Relaxed structures from a DFT study of these cases:
- a regular Ge-Ge bond with added 2 H near the interface of GeO2 on Ge(001) (model 2)
- a regular Ge-Ge bond near the interface of GeO2 on Ge(001) (model 2)

They can include metastable forms and reference structures, such as a clean host or a free molecule. Learned potentials proposed many of the starting structures, and made any amorphous part.

A periodic cell (Ge124H6O64), relaxed in r2SCAN:
194
Lattice="11.3532 0 0 0 11.3532 0 -0.3471 0.6245 28.2975" pbc="T T T"
O 11.163 2.562 0.047
Ge 4.593 4.355 0.077
O 6.282 8.223 0.071
O 0.677 8.421 0.112
Ge 7.681 1.724 0.168
O 4.046 9.829 0.299
O 9.918 10.235 0.841
O 9.602 4.569 0.982
Ge 5.284 9.011 1.296
Ge 2.946 5.772 1.371
Ge 5.906 2.889 1.527
Ge 11.12 9.07 1.494
Ge 8.765 0.049 1.603
Ge 8.449 5.767 1.619
Ge 2.31 0.813 1.694
Ge 0.438 2.501 1.714
Ge 1.416 4.486 2.803
Ge 4.184 7.339 2.802
Ge 9.855 7.378 2.814
Ge 6.964 10.21 2.783
Ge 4.239 1.703 2.924
Ge 1.351 10.284 2.952
Ge 9.981 1.567 3.09
Ge 7.023 4.439 3.053
Ge -0.047 5.927 4.206
Ge 8.375 8.75 4.238
Ge 5.628 0.245 4.31
Ge 2.853 3.18 4.332
Ge 5.602 5.973 4.33
Ge 2.778 8.76 4.26
Ge 8.514 3.053 4.394
Ge -0.024 0.19 4.53
Ge 9.939 4.524 5.729
Ge 1.342 7.346 5.69
Ge 7.051 7.355 5.748
Ge 4.213 10.171 5.718
Ge 1.443 1.712 5.768
Ge 7.035 1.656 5.766
Ge 4.202 4.572 5.79
Ge 9.799 10.124 5.764
Ge 8.492 5.931 7.141
Ge 11.257 8.729 7.149
Ge 8.445 0.236 7.184
Ge 2.825 0.265 7.162
Ge -0.001 3.119 7.17
Ge 5.629 3.118 7.166
Ge 2.761 5.972 7.173
Ge 5.631 8.781 7.159
Ge 1.338 10.207 8.527
Ge 4.217 1.693 8.602
Ge 9.894 1.685 8.558
Ge 1.378 4.536 8.622
Ge 7.055 4.539 8.572
Ge 9.885 7.319 8.616
Ge 4.2 7.386 8.577
Ge 7.04 10.192 8.615
Ge -0.044 0.274 9.993
Ge 5.639 0.289 10.013
Ge 2.797 3.116 10.04
Ge 8.48 3.117 9.965
Ge 5.624 5.964 9.99
Ge 8.453 8.745 10.017
Ge 2.759 8.813 9.95
Ge -0.038 5.934 10.052
Ge 7.053 1.746 11.404
Ge 9.876 4.499 11.435
Ge 4.216 4.577 11.445
Ge 1.399 7.401 11.42
Ge 4.172 10.221 11.367
Ge 9.894 10.172 11.397
Ge 1.359 1.692 11.458
Ge 7.013 7.36 11.473
Ge 8.425 11.589 12.739
Ge 2.836 0.285 12.836
Ge -0.01 8.795 12.849
Ge 5.508 8.792 12.825
Ge -0.078 3.103 12.892
Ge 5.661 3.191 12.853
Ge 8.466 5.914 12.857
Ge 2.814 6.023 12.877
Ge 6.906 10.287 14.14
Ge 9.825 1.565 14.201
Ge 4.239 1.766 14.225
Ge 1.351 4.626 14.246
Ge 9.925 7.335 14.236
Ge 1.492 10.155 14.259
Ge 7.082 4.537 14.376
Ge 4.185 7.417 14.426
Ge 8.242 8.693 15.364
Ge 0.079 11.635 15.532
Ge 2.822 3.227 15.56
Ge 5.61 0.369 15.68
Ge 8.411 2.925 15.657
Ge -0.086 5.952 15.78
Ge 5.972 6.306 15.768
Ge 2.793 8.83 15.928
O 7.156 7.556 16.184
H 3.701 4.097 16.471
O 8.826 9.667 16.704
Ge 1.252 1.944 16.866
Ge 10.115 4.082 16.905
Ge 10.424 10.206 17.202
Ge 4.125 10.497 17.152
Ge 7.062 1.621 17.258
Ge 1.057 7.558 17.294
O 5.534 5.881 17.436
O 0.068 3.075 17.591
O -0.105 8.773 17.856
O 5.967 2.699 18.241
H 5.116 9.97 18.174
O 9.106 4.334 18.337
Ge 2.617 0.671 18.398
O 10.006 11.324 18.489
O 4.022 7.989 18.727
O 1.623 6.736 18.826
Ge 5.312 6.819 18.902
H 3.19 7.537 18.98
O 7.438 10.17 19.032
Ge 8.336 11.703 18.959
O 3.45 1.893 19.399
O 1.599 10.94 19.378
Ge 5.123 2.246 19.705
O 6.707 7.536 19.668
Ge 9.6 4.433 19.994
O 4.603 5.62 19.954
O 10.587 5.876 20.126
Ge 0.975 5.876 20.233
O 5.932 0.793 20.276
H 8.509 1.073 20.285
Ge 7.256 9.051 20.341
O 1.547 4.206 20.363
O 10.394 3.011 20.657
O 8.061 4.533 20.784
Ge 0.923 11.148 20.979
O 8.774 8.753 21.12
O 5.238 3.221 21.155
O 10.573 10.862 21.2
Ge 0.655 3.029 21.35
O 1.338 1.44 21.416
Ge 4.956 4.906 21.487
O 6.285 9.731 21.65
O 1.343 6.712 21.724
Ge 5.624 11.334 21.785
O 1.549 9.799 21.897
O 3.91 11.047 21.911
O 3.785 8.036 22.113
Ge 9.701 9.758 22.228
Ge 7.786 4.805 22.484
O 3.545 5.106 22.486
O 6.229 5.597 22.471
Ge 3.15 9.621 22.529
Ge 2.803 6.665 22.676
O 0.544 3.611 22.985
O 9.165 5.687 23.083
O 10.431 8.456 23.128
O 6.052 0.832 23.226
O 7.672 3.286 23.314
O 8.808 10.843 23.287
Ge 9.371 7.253 23.843
O 7.736 7.895 23.953
O 0.689 11.094 24.148
Ge 6.7 2.139 24.177
O 3.037 9.686 24.3
H 1.443 10.49 24.28
O 2.607 6.903 24.393
Ge 0.985 3.252 24.629
O 2.649 2.7 24.713
Ge 8.525 11.125 24.996
O 5.452 2.946 25.108
O 7.881 1.386 25.218
O 10.289 7.05 25.293
O 5.121 8.123 25.268
Ge 3.375 8.229 25.258
O -0.051 2.106 25.447
O 0.789 4.791 25.399
Ge 6.842 8.427 25.364
O 7.231 10.113 25.612
Ge 0.192 11.738 25.685
Ge 3.904 2.778 25.922
O 9.951 11.058 26.019
Ge 10.859 5.67 26.171
O 9.437 4.692 26.494
O 7.532 7.465 26.647
O 2.529 8.298 26.772
O 3.947 1.32 26.908
O 1.388 11.331 26.907
O 3.557 4.151 26.958
H 6.669 1.859 27.195
O 5.328 6.165 27.639
O 0.261 6.375 27.571
Ge 2.758 11.825 27.921
Ge 9.211 3.903 28.047
Ge 1.377 7.679 27.987
Ge 6.638 7.241 28.136

A periodic cell (Ge124H6O64, charge +2), relaxed in r2SCAN:
194
Lattice="11.3532 0 0 0 11.3532 0 -0.3471 0.6245 28.2975" pbc="T T T"
O 11.101 2.543 0.048
Ge 4.562 4.33 0.086
O 6.176 8.191 0.075
Ge 7.625 1.682 0.171
O 0.658 8.412 0.163
O 3.933 9.765 0.316
O 9.857 10.189 0.852
O 9.53 4.53 1.008
Ge 5.188 8.968 1.315
Ge 2.901 5.695 1.439
Ge 5.846 2.838 1.537
Ge 11.054 9.033 1.531
Ge 8.698 11.352 1.613
Ge 2.216 0.757 1.732
Ge 0.359 2.457 1.725
Ge 8.384 5.729 1.652
Ge 1.353 4.415 2.848
Ge 4.121 7.29 2.841
Ge 9.799 7.329 2.845
Ge 6.896 10.157 2.797
Ge 4.172 1.645 2.933
Ge 1.275 10.233 2.999
Ge 9.909 1.517 3.104
Ge 6.955 4.388 3.072
Ge 11.248 5.873 4.237
Ge 5.563 0.189 4.329
Ge 2.711 8.706 4.292
Ge 8.311 8.697 4.261
Ge 8.448 3.003 4.409
Ge 2.792 3.108 4.365
Ge 5.54 5.919 4.356
Ge 11.252 0.146 4.558
Ge 1.285 7.288 5.722
Ge 4.153 10.108 5.744
Ge 1.378 1.646 5.799
Ge 6.976 1.601 5.783
Ge 4.142 4.512 5.813
Ge 9.877 4.463 5.753
Ge 6.992 7.295 5.772
Ge 9.737 10.068 5.792
Ge 2.764 0.198 7.184
Ge 8.38 0.176 7.204
Ge -0.064 3.054 7.195
Ge 5.574 3.062 7.186
Ge 2.701 5.907 7.199
Ge 8.431 5.869 7.162
Ge 5.568 8.711 7.186
Ge 11.207 8.677 7.176
Ge 4.158 1.633 8.608
Ge 9.838 1.611 8.584
Ge 1.316 4.47 8.641
Ge 7.003 4.471 8.603
Ge 4.148 7.301 8.614
Ge 9.826 7.263 8.623
Ge 1.3 10.14 8.572
Ge 6.972 10.134 8.63
Ge 5.572 0.234 10.023
Ge 2.744 3.046 10.048
Ge 8.424 3.038 9.992
Ge 5.57 5.876 10.04
Ge 2.729 8.74 9.993
Ge 8.395 8.688 10.016
Ge -0.093 11.564 10.029
Ge -0.111 5.867 10.055
Ge 6.981 1.671 11.43
Ge 9.82 4.425 11.449
Ge 1.334 7.316 11.416
Ge 9.83 10.104 11.412
Ge 4.157 10.156 11.409
Ge 1.324 1.637 11.485
Ge 4.16 4.457 11.494
Ge 6.976 7.304 11.476
Ge -0.1 8.683 12.84
Ge 8.371 11.534 12.756
Ge -0.091 3.078 12.913
Ge 5.598 3.065 12.942
Ge 8.388 5.83 12.854
Ge 2.75 5.939 12.863
Ge 5.548 8.765 12.864
Ge 2.784 11.556 12.862
Ge 9.757 1.569 14.165
Ge 9.865 7.206 14.235
Ge 1.374 10.085 14.223
Ge 4.203 1.571 14.342
Ge 1.315 4.597 14.319
Ge 4.135 7.367 14.326
Ge 6.985 10.2 14.264
Ge 6.984 4.515 14.408
Ge 8.286 8.54 15.485
Ge -0.105 11.509 15.488
Ge 8.405 2.969 15.632
Ge 2.789 3.126 15.571
Ge 5.824 6.31 15.765
Ge 2.688 8.714 15.803
Ge 5.641 11.521 15.845
Ge -0.141 5.944 15.877
O 7.025 7.533 16.211
H 3.601 3.918 16.608
Ge 1.122 1.832 16.736
Ge 10.083 4.053 16.997
O 9.094 8.995 17.003
Ge 7.083 1.647 17.17
Ge 4.13 10.084 17.252
Ge 10.416 10.1 17.276
O 5.173 6.173 17.432
Ge 1.108 7.547 17.363
O 0.047 2.979 17.575
O 0.349 9.077 18.049
O 5.923 2.745 18.071
Ge 2.559 0.544 18.254
O 9.168 4.202 18.512
O 4.532 8.899 18.541
O 9.971 11.251 18.53
O 1.719 6.652 18.79
Ge 5.274 7.311 18.767
Ge 8.328 0.452 18.9
O 7.292 10.36 18.87
H 1.105 10.202 19.147
O 3.344 2.107 19.171
H 2.751 2.864 19.422
Ge 5.134 2.419 19.567
O 6.799 7.687 19.554
O 1.507 11.018 19.569
O 4.421 6.343 19.976
Ge 9.85 4.178 20.11
O 5.479 0.829 20.156
Ge 7.27 9.237 20.198
H 8.424 1.097 20.282
O 10.837 5.625 20.263
Ge 1.225 5.82 20.253
O 1.893 4.136 20.413
O 10.824 2.763 20.507
O 5.202 3.634 20.762
O 8.857 9.073 20.887
O 8.458 3.964 21.119
Ge 5.106 5.327 21.217
Ge 0.924 3.016 21.436
O 10.723 11.005 21.41
Ge 1.062 11.232 21.395
O 1.743 1.469 21.541
O 6.331 9.942 21.523
O 1.607 6.725 21.69
Ge 5.714 11.546 21.788
O 6.612 5.894 21.856
O 1.916 9.858 21.95
Ge 9.65 9.872 22.225
O 4.017 8.188 22.343
Ge 7.91 4.902 22.479
O 3.931 5.31 22.5
O 6.503 1.482 22.628
O 4.231 11.237 22.642
Ge 3.013 6.77 22.733
Ge 3.401 9.734 22.87
O 0.594 3.672 22.99
O 9.274 5.854 22.976
O 10.375 8.564 23.101
O 8.674 10.906 23.231
O 7.364 3.907 23.782
Ge 9.375 7.344 23.879
O 7.728 7.948 24.001
Ge 6.699 2.345 24.147
O 0.716 11.141 24.086
H 1.375 10.451 24.305
O 2.649 6.884 24.431
O 2.953 9.665 24.567
Ge 0.919 3.303 24.684
O 2.538 2.666 24.782
Ge 8.45 11.195 24.953
O 7.872 1.485 25.107
O 5.293 2.707 25.08
O -0.18 2.118 25.348
O 10.289 7.117 25.323
O 5.116 8.129 25.295
O 0.703 4.836 25.431
Ge 3.368 8.157 25.419
Ge 6.827 8.476 25.42
O 7.138 10.201 25.557
Ge 0.137 11.769 25.632
O 9.904 11.05 25.916
Ge 3.808 2.714 25.981
Ge 10.773 5.71 26.224
O 9.36 4.719 26.513
O 7.529 7.544 26.71
O 2.542 8.133 26.924
O 1.293 11.338 26.866
O 3.845 1.286 26.993
O 3.526 4.14 26.954
H 6.622 1.825 27.187
O 5.314 6.124 27.633
O 0.154 6.364 27.651
Ge 2.643 11.767 27.961
Ge 9.145 3.885 28.055
Ge 1.308 7.616 28.11
Ge 6.588 7.231 28.166

A periodic cell (Ge124H6O64, charge +2), relaxed in r2SCAN:
194
Lattice="11.3532 0 0 0 11.3532 0 -0.3471 0.6245 28.2975" pbc="T T T"
O 11.098 2.516 0.051
Ge 4.56 4.322 0.092
O 6.178 8.165 0.075
Ge 7.617 1.664 0.182
O 0.666 8.401 0.161
O 3.958 9.766 0.305
O 9.859 10.173 0.864
O 9.526 4.493 1.025
Ge 5.197 8.955 1.311
Ge 2.905 5.687 1.442
Ge 5.847 2.832 1.543
Ge 11.063 9.02 1.53
Ge 8.387 5.714 1.642
Ge 8.701 11.338 1.618
Ge 2.235 0.754 1.737
Ge 0.366 2.441 1.725
Ge 1.358 4.401 2.842
Ge 4.125 7.282 2.84
Ge 9.804 7.313 2.836
Ge 6.899 10.142 2.793
Ge 4.18 1.64 2.943
Ge 1.286 10.225 2.993
Ge 9.915 1.505 3.104
Ge 6.958 4.383 3.071
Ge 11.249 5.856 4.227
Ge 5.568 0.173 4.324
Ge 2.714 8.694 4.289
Ge 8.313 8.68 4.25
Ge 8.451 2.991 4.404
Ge 2.793 3.098 4.364
Ge 5.541 5.909 4.354
Ge 11.257 0.131 4.554
Ge 9.882 4.449 5.745
Ge 1.284 7.271 5.712
Ge 4.157 10.095 5.737
Ge 1.382 1.633 5.794
Ge 6.978 1.585 5.774
Ge 4.142 4.501 5.808
Ge 6.998 7.282 5.766
Ge 9.735 10.052 5.78
Ge 2.766 0.182 7.176
Ge 8.382 0.162 7.196
Ge -0.062 3.04 7.187
Ge 5.573 3.043 7.172
Ge 2.699 5.893 7.191
Ge 8.435 5.853 7.152
Ge 5.573 8.698 7.176
Ge 11.197 8.654 7.159
Ge 1.288 10.12 8.54
Ge 4.161 1.615 8.601
Ge 9.837 1.6 8.572
Ge 1.317 4.454 8.636
Ge 7.002 4.453 8.581
Ge 9.828 7.241 8.62
Ge 4.148 7.29 8.596
Ge 6.978 10.116 8.624
Ge 2.743 3.025 10.04
Ge 8.424 3.032 9.977
Ge 5.571 5.858 10.01
Ge 2.709 8.723 9.959
Ge 8.396 8.664 10.013
Ge -0.096 11.538 10.002
Ge 5.576 11.568 10.015
Ge -0.107 5.847 10.056
Ge 6.994 1.658 11.412
Ge 9.813 4.412 11.449
Ge 1.342 7.303 11.41
Ge 4.123 10.138 11.369
Ge 9.839 10.083 11.399
Ge 1.311 1.606 11.458
Ge 4.165 4.451 11.468
Ge 6.966 7.271 11.461
Ge 8.378 11.511 12.734
Ge -0.083 8.674 12.838
Ge 5.485 8.718 12.803
Ge 2.772 11.536 12.84
Ge -0.113 3.024 12.888
Ge 5.609 3.066 12.905
Ge 8.396 5.831 12.866
Ge 2.754 5.916 12.854
Ge 6.922 10.157 14.146
Ge 9.774 1.504 14.181
Ge 9.885 7.214 14.248
Ge 1.39 10.069 14.238
Ge 4.186 1.595 14.277
Ge 1.306 4.538 14.258
Ge 4.138 7.331 14.347
Ge 7.01 4.468 14.399
Ge 8.247 8.577 15.404
Ge 2.791 3.125 15.547
Ge -0.061 11.489 15.535
Ge 8.407 2.898 15.636
Ge 5.617 11.523 15.724
Ge -0.134 5.851 15.813
Ge 5.881 6.278 15.751
Ge 2.659 8.647 15.831
O 7.103 7.476 16.202
H 3.624 3.953 16.537
Ge 1.158 1.836 16.751
O 8.799 9.419 16.854
Ge 10.076 4.005 16.985
Ge 7.055 1.566 17.148
Ge 4.03 10.231 17.108
Ge 1.027 7.438 17.32
Ge 10.371 10.074 17.284
O 5.293 6.15 17.464
O 0.046 2.954 17.584
O -0.003 8.749 17.944
O 5.947 2.683 18.076
Ge 2.512 0.562 18.339
O 5.061 9.026 18.3
O 9.153 4.207 18.484
H 5.907 9.563 18.484
O 9.931 11.166 18.596
O 1.703 6.597 18.751
Ge 5.503 7.255 18.787
Ge 8.285 11.727 18.893
O 7.224 10.267 19.046
O 3.373 2.198 19.164
H 2.778 2.92 19.497
Ge 5.141 2.437 19.584
O 1.653 11.025 19.558
O 6.937 7.671 19.7
O 4.5 6.451 19.978
Ge 9.8 4.229 20.1
O 5.471 0.849 20.21
H 8.357 1.075 20.249
O 10.777 5.682 20.227
Ge 1.166 5.844 20.244
O 1.825 4.17 20.442
Ge 7.361 9.212 20.45
O 10.747 2.818 20.55
O 5.259 3.71 20.719
O 8.365 4.097 21.062
O 8.947 9.101 21.071
Ge 5.09 5.374 21.243
Ge 1.109 11.274 21.214
O 10.758 11.1 21.425
Ge 0.864 3.042 21.468
O 1.714 1.53 21.574
O 1.546 6.798 21.651
O 6.332 9.956 21.668
Ge 5.695 11.576 21.851
O 6.54 5.937 22.002
O 1.825 9.948 22.05
O 3.948 8.26 22.336
O 3.83 5.358 22.43
Ge 9.808 9.97 22.356
Ge 7.903 4.957 22.503
O 6.502 1.51 22.67
Ge 2.945 6.838 22.701
O 4.196 11.283 22.669
Ge 3.326 9.8 22.907
O 0.533 3.696 23.028
O 9.275 5.922 22.952
O 10.464 8.61 23.212
O 8.765 10.968 23.334
O 7.462 3.903 23.801
Ge 9.401 7.387 23.898
O 7.755 8.002 24.001
Ge 6.706 2.387 24.183
O 0.538 11.058 24.198
O 2.615 6.916 24.407
H 1.196 10.361 24.363
O 2.938 9.693 24.616
Ge 0.902 3.298 24.704
O 2.53 2.677 24.774
Ge 8.436 11.227 25.042
O 5.285 2.818 25.072
O 7.821 1.506 25.183
O 5.111 8.113 25.275
O -0.181 2.119 25.402
O 10.271 7.103 25.358
Ge 3.362 8.163 25.413
Ge 6.817 8.489 25.413
O 0.707 4.827 25.473
O 7.106 10.215 25.578
Ge 0.086 11.768 25.734
Ge 3.799 2.729 25.974
O 9.83 11.131 26.096
Ge 10.765 5.696 26.248
O 9.349 4.705 26.529
O 7.521 7.538 26.691
O 2.56 8.087 26.934
O 1.279 11.35 26.937
O 3.853 1.28 26.958
O 3.491 4.126 26.983
H 6.594 1.799 27.213
O 5.323 6.094 27.624
O 0.136 6.354 27.68
Ge 2.671 11.778 27.967
Ge 9.141 3.857 28.062
Ge 6.593 7.209 28.149
Ge 1.308 7.6 28.112

A periodic cell (Ge124H6O64, charge +2), relaxed in r2SCAN:
194
Lattice="11.3532 0 0 0 11.3532 0 -0.3471 0.6245 28.2975" pbc="T T T"
O 11.102 2.527 0.063
Ge 4.551 4.353 0.121
O 6.164 8.173 0.078
O 0.627 8.402 0.144
Ge 7.622 1.686 0.2
O 3.959 9.774 0.337
O 9.856 10.193 0.865
O 9.537 4.535 0.996
Ge 5.209 8.968 1.333
Ge 2.903 5.737 1.435
Ge 11.056 9.032 1.529
Ge 5.845 2.851 1.554
Ge 8.385 5.727 1.644
Ge 8.706 11.359 1.632
Ge 0.367 2.462 1.738
Ge 2.229 0.771 1.761
Ge 1.359 4.432 2.835
Ge 9.798 7.329 2.84
Ge 6.905 10.159 2.804
Ge 4.129 7.301 2.856
Ge 4.18 1.655 2.953
Ge 1.281 10.23 2.998
Ge 9.919 1.52 3.118
Ge 6.963 4.393 3.08
Ge 11.244 5.87 4.23
Ge 5.565 0.185 4.332
Ge 2.711 8.707 4.3
Ge 8.311 8.693 4.259
Ge 8.45 3 4.416
Ge 2.791 3.121 4.363
Ge 5.542 5.917 4.362
Ge 11.256 0.138 4.563
Ge 1.28 7.28 5.717
Ge 4.154 10.106 5.745
Ge 1.382 1.647 5.793
Ge 6.976 1.593 5.783
Ge 4.141 4.51 5.815
Ge 9.881 4.46 5.751
Ge 6.994 7.293 5.773
Ge 9.732 10.061 5.788
Ge 2.762 0.194 7.178
Ge 8.377 0.168 7.204
Ge -0.065 3.047 7.19
Ge 5.567 3.047 7.179
Ge 2.694 5.899 7.196
Ge 8.43 5.861 7.157
Ge 5.567 8.706 7.182
Ge 11.192 8.661 7.165
Ge 1.282 10.128 8.541
Ge 4.157 1.619 8.607
Ge 9.834 1.605 8.576
Ge 1.314 4.457 8.64
Ge 6.998 4.457 8.584
Ge 9.823 7.246 8.625
Ge 4.142 7.295 8.6
Ge 6.972 10.121 8.63
Ge 2.736 3.026 10.045
Ge 8.419 3.035 9.979
Ge 5.563 5.858 10.012
Ge 2.7 8.726 9.958
Ge 8.387 8.666 10.018
Ge -0.104 11.54 10.005
Ge 5.569 11.57 10.021
Ge -0.113 5.849 10.059
Ge 6.99 1.659 11.414
Ge 1.335 7.304 11.41
Ge 4.112 10.139 11.369
Ge 9.831 10.083 11.402
Ge 1.302 1.607 11.462
Ge 4.159 4.448 11.471
Ge 9.808 4.413 11.452
Ge 6.958 7.268 11.463
Ge 8.371 11.512 12.738
Ge -0.094 8.67 12.838
Ge 5.469 8.709 12.798
Ge 2.763 11.536 12.84
Ge -0.125 3.021 12.894
Ge 5.604 3.062 12.907
Ge 8.389 5.829 12.869
Ge 2.742 5.91 12.853
Ge 6.905 10.15 14.131
Ge 9.766 1.499 14.191
Ge 1.375 10.068 14.231
Ge 4.181 1.591 14.275
Ge 1.299 4.531 14.261
Ge 9.878 7.208 14.254
Ge 4.125 7.318 14.343
Ge 7.006 4.462 14.404
Ge 8.231 8.576 15.392
Ge 2.791 3.124 15.544
Ge -0.054 11.499 15.537
Ge 8.386 2.882 15.651
Ge 5.874 6.272 15.75
Ge 5.594 11.492 15.716
Ge -0.15 5.833 15.82
Ge 2.642 8.637 15.813
O 7.093 7.475 16.2
H 3.63 3.957 16.525
Ge 1.195 1.812 16.762
O 8.769 9.452 16.825
Ge 10.078 3.968 16.994
Ge 7.003 1.558 17.146
Ge 3.988 10.214 17.095
Ge 1.002 7.444 17.305
Ge 10.348 10.085 17.268
O 5.297 6.129 17.466
O 0.058 2.93 17.569
O -0.055 8.733 17.927
O 5.847 2.674 18.003
Ge 2.581 0.583 18.348
O 5.028 8.998 18.292
O 9.194 4.144 18.533
H 5.874 9.531 18.466
O 9.895 11.153 18.592
O 1.688 6.647 18.763
Ge 5.467 7.238 18.789
Ge 8.249 11.728 18.901
O 7.2 10.255 19.053
O 3.349 1.885 19.313
Ge 5.02 2.365 19.501
O 1.529 11.011 19.456
O 6.879 7.678 19.728
O 4.464 6.418 19.972
Ge 9.907 4.12 20.114
O 5.765 0.937 20.205
H 8.404 1.057 20.255
O 10.83 5.604 20.294
Ge 1.206 5.888 20.262
O 10.967 2.737 20.47
O 1.967 4.281 20.542
Ge 7.299 9.219 20.466
O 5.152 3.63 20.672
O 8.884 9.095 21.1
Ge 1.01 11.098 21.087
O 8.574 3.879 21.195
Ge 5.084 5.29 21.181
Ge 1.009 3.113 21.428
O 10.695 11.112 21.443
O 1.721 1.415 21.637
O 1.596 6.855 21.658
O 6.307 9.984 21.72
O 6.622 5.807 21.798
Ge 5.689 11.618 21.808
H 2.631 1.279 21.987
O 1.745 9.86 22.019
O 4 8.298 22.255
O 4.004 11.351 22.285
Ge 9.73 9.971 22.374
Ge 7.945 4.887 22.47
O 3.932 5.394 22.481
Ge 3.019 6.865 22.672
Ge 3.312 9.81 22.785
O 6.327 1.431 22.889
O 9.256 5.926 22.947
O 0.58 3.567 23.02
O 10.428 8.631 23.224
O 8.745 11.019 23.348
O 7.405 3.924 23.8
Ge 9.374 7.385 23.898
O 7.739 8.029 24.006
O 0.619 11.133 24.202
Ge 6.698 2.417 24.281
O 2.649 7.016 24.366
H 1.302 10.46 24.365
O 3.048 9.799 24.517
Ge 0.945 3.296 24.724
O 2.593 2.708 24.77
Ge 8.452 11.266 25.067
O 7.879 1.558 25.228
O 5.342 2.898 25.242
O 5.126 8.164 25.294
O 0.709 4.872 25.369
O 10.247 7.111 25.357
Ge 3.383 8.261 25.376
Ge 6.832 8.525 25.435
O -0.117 2.146 25.487
O 7.131 10.25 25.611
Ge 0.125 11.779 25.756
Ge 3.805 2.759 26.041
O 9.869 11.13 26.08
Ge 10.787 5.706 26.224
O 9.39 4.694 26.513
O 7.521 7.555 26.703
O 2.508 8.231 26.857
O 3.846 1.286 26.983
O 3.426 4.136 27.047
O 1.306 11.322 26.952
H 6.593 1.8 27.244
O 5.312 6.104 27.616
O 0.213 6.351 27.63
Ge 2.671 11.783 28.004
Ge 9.152 3.875 28.059
Ge 1.327 7.65 28.073
Ge 6.582 7.219 28.155
